{"formula": "alpha-quartz silicon(IV) oxide", "sg": "No. 154", "case": "O monovacancy adjacent to H at an interstitial site, charge 0, spin 1/2, about C1 symmetry, nucleus: O with 2 Si at 1.61 Å, 2.94 Å from the atom with the most spin", "xc": "r2SCAN on HSE06 geometries", "remark": "this charge is never the stable one", "¹⁷O NQCC [MHz]": -5.35, "Voronoi spin population of the atom [electrons]": 0.081}
{"formula": "o-hafnium(IV) oxide", "sg": "No. 29", "case": "O self-interstitial, charge -1, spin 1/2, about C1 symmetry, nucleus: O with 1 O at 2.00 Å and 3 Hf at 2.06 to 2.32 Å, part of the defect, 2.0 Å from the atom with the most spin", "xc": "r2SCAN on HSE06 geometries", "remark": "this charge is never the stable one; the electron may be partly the host's own", "¹⁷O NQCC [MHz]": -6.11, "Voronoi spin population of the atom [electrons]": 0.367}
{"formula": "θ-Al2O3", "sg": "C2/m", "case": "vacancy of Al, charge 0, spin 3/2, on the Al site with 4 O at a mean 1.77 Å, about C2 symmetry, nucleus: O with 4 Al at 1.81 to 2.03 Å, 2.63 Å from the atom with the most spin, mean of 4 alike", "xc": "r2SCAN on HSE06 geometries", "remark": "the ground state is unsure", "¹⁷O NQCC [MHz]": -0.93, "Voronoi spin population of the atom [electrons]": 0.034}